r²SCAN run on Tb3Al6C6H2 in R-3m, no. 166 finished: volume = 12.4 Å³ per atom